First-principles data

Y6IrO12 in R-3, Lu substituting for Y, 1 in 12 by r2SCAN => calculated widest gap near the Fermi level 2.593 eV, calculated gap between filled and empty levels 0.949 eV
triclinic Na2B2Se7 in P-1, no. 2, K_Na, 1 out of 8 by DD-RSH-CAM => calculated widest gap near the Fermi level 2.917 eV, calculated gap between filled and empty levels 2.917 eV
trigonal Sn4PtS10 in P-3m1, no. 164, V_S× (site 4 of 5), 45-atom host supercell by HSE06+D3(BJ) => calculated widest gap near the Fermi level 1.517 eV, calculated gap between filled and empty levels 1.517 eV
LuSb2O4Cl in P4/mmm, neutral Sb-on-Lu antisite, 32-atom cell by HSE06 => calculated widest gap near the Fermi level 1.781 eV, calculated gap between filled and empty levels 1.781 eV